Calculated properties

La2BaGe2S8 (space group Cc) | r²SCAN+rVV10 | elastic constant (C44): 12.8 GPa | elastic constant (C55): 11.0 GPa | elastic constant (C66): 13.9 GPa | elastic constant (C15): 3.2 GPa | elastic constant (C25): 0.7 GPa | elastic constant (C35): 1.2 GPa
AlAu4AgSc2 (space group R-3m) | DFT (r2SCAN) | nearest neighbours (Au–Al): 2.69 Å | nearest neighbours (Sc–Au): 2.78 Å | nearest neighbours (Ag–Au): 2.91 Å
AgPd2Sc4 (space group R-3m) | DFT (r2SCAN) | unscreened plasma energy of free electrons: 3.50 eV | least unscreened plasma energy over polarisations: 3.41 eV | lowest plasmon: 11.10 eV | plasmonic quality −ε1/ε2 at 633 nm: 0.37 | sunlight absorbed by an opaque piece: 43 % | daylight through a 10 nm film: 47 %
Ni4ZrHf2As4 (space group Pm) | DFT (r2SCAN) | mean Bader basin volume (Hf): 13.5 Å³ | mean Bader basin volume (Zr): 13.7 Å³ | mean Bader basin volume (Ni): 13.0 Å³ | mean Bader basin volume (As): 20.6 Å³
Pt8MgY3 (space group R3m) | DFT (r2SCAN) | absorption of a small sphere in water (400 to 700 nm): 14 μm²/μm³ | absorption of a small sphere in water (700 to 1350 nm): 5.9 μm²/μm³
SnIn2Br2Cl2 (space group C2/m) | r²SCAN+rVV10 | electron mass (along b): 0.34 m_e | electron mass (at 16° from c): 0.54 m_e | electron mass (at 16° from the normal to the bc plane): 1.4 m_e
Ga2Au2ZrCa (space group P-6m2) | DFT (r2SCAN) | states at Fermi level with spin-orbit coupling: 0.23 per eV per atom
SnSc6Sb5 (space group C2/m) | r²SCAN+rVV10 | states at Fermi level with spin-orbit coupling: 0.22 per eV per atom